First-principles data

In4Ga2AlAs7 in C2, +1.6% biaxial strain in the (001) plane; DFT-HSE06; first-shell In bond distance (max.) 2.662 angstrom; (001) out-of-plane strain -1.111 %
Y$_{3}$PtCd$_{2}$ in P$\bar{3}$m1; vdW-DF; density of states N(E) averaged over approximately E$_{F}$ ± 0.2 eV 0.627 states/eV per atom
HfTi$_{2}$Zn$_{3}$ in P4/mmm; DFT-r2SCAN; atomic volume 16.0 Å³/atom
α-cristobalite GeO2 in P41212; DFT-PBEsol; density 3.898 g/cm³; mean nearest-neighbor separation 1.753 angstrom; unit-cell parameter a 4.981 angstrom; average distance from the Ge site to its 4 nearest neighbors 1.754 angstrom; vs measured: a = 4.99, c = 7.06 Å (α-cristobalite type); GeO2 (amorphous): density 3.65 g/cm³ (293 K)
Ag$_{2}$CdGeTe$_{3}$S in P1, P1 atomic arrangement with 50% mixed pairs; PET-OMat-S (machine-learned potential); atomic volume 30.6 Å³/atom
CaBi$_{2}$TiO$_{6}$ in R3; DFT-HSE06; theoretical energy gap 4.19 eV
Zn$_{2}$Ti$_{2}$SnO$_{8}$ in C2/m; DFT-PBEsol; softest optical mode frequency at q = 0 (negative if unstable) 62.85 cm⁻¹; mean high-frequency relative permittivity 5.088; n$_{avg}$ (long-wavelength limit, mean over directions) 2.256
Cu3AgCd2Si2Se4Te4 in C2; TASK; m$_{h}$* (harmonic average over directions) 0.359 m_0
C$_{12}$H$_{4}$F$_{4}$Cl$_{2}$Se$_{2}$ in P$\bar{1}$, -1.5% axial strain in the [010] direction; PET-MAD-S 1.6+D3(BJ) (machine-learned potential); atomic volume 13.4 Å³/atom
CsZnIrCl6 in P312; DFT-PBEsol; density 3.838 g/cm³; mean nearest-neighbor separation 2.467 angstrom; unit-cell parameter a 6.232 angstrom; c lattice constant 7.758 angstrom; average distance from the Zn site to its 6 nearest neighbors 2.454 angstrom
Pt$_{4}$Cu$_{3}$Al in I4/mmm; vdW-DF2; formation enthalpy -0.46 eV per atom
SnMo$_{3}$Se$_{2}$Te$_{6}$ in P3m1; DFT-HSE06; density of states N(E) averaged over approximately E$_{F}$ ± 0.4 eV 0.162 states/eV per atom
La$_{2}$ScInO$_{6}$ in C2/m; GW (G0W0@r2SCAN); theoretical energy gap 5.90 eV
RuTeCl in P$\bar{1}$, P$\bar{1}$ atomic arrangement with 62% mixed pairs; r2SCAN+rVV10 (remark: doubtful: the gap is so narrow that the bands may be inverted); m$_{h}$* (harmonic average over directions) 0.934 m_0
AgH$_{2}$OCl in Pmma, -1% (001) biaxial strain; PET-MAD-S 1.6 (machine-learned potential); atomic volume 14.1 Å³/atom
BaYAlO$_{4}$ in I4mm; DFT-HSE06; theoretical E$_{g}$^dir 4.826 eV
Sn$_{2}$SiGe$_{2}$ in R3m, -1.2% (0001) biaxial strain; DFT-PBEsol; atomic volume 26.3 Å³/atom
Zr$_{3}$S$_{2}$Se$_{2}$Te$_{2}$ in P3m1, P3m1 atomic arrangement with 17% mixed pairs; DFT (LDA); theoretical energy gap 0.00 eV
Y$_{9}$Al$_{3}$SO$_{2}$ in P$\bar{3}$m1; DFT-HSE06; formation enthalpy -1.24 eV per atom
NaAs$_{3}$O$_{4}$I$_{2}$ in Amm2, pressure: 8 GPa; PBEsol+D3(BJ); m$_{h}$* (harmonic average over directions) 0.517 m_0
ZrTaMo6 in Amm2; DFT-PBEsol; isotropic shear modulus μ (Hill approximation) 95.88 GPa; Young's modulus E in the Hill approximation 253.9 GPa; Voigt-Reuss-Hill Poisson ratio ν$_{VRH}$ 0.324; v$_{L}$ (polycrystal) 5.806 km/s; isotropic aggregate V$_{S}$ 2.963 km/s; θ$_{D}$ from elastic constants 391.3 K
AlB3N3Sb in P-6m2, on the lattice of AlB3N3As; r2SCAN+rVV10; spectral reflectance at 589 nm 21.77 %; refractive index at 589 nm 2.729; k (589 nm) 0.218; refractive index at 193 nm 2.110; k (193 nm) 1.745
TiPdGe in Pnma; PET-OMat-S (machine-learned potential); bulk elastic modulus 151 GPa
beta-SnS in Cmcm, +2% biaxial strain in the (001) plane; PET-OMAD-S (machine-learned potential); strain energy 3.541 meV atom⁻¹; mean in-plane stress σ$_{∥}$ (positive = tensile) 1.188 GPa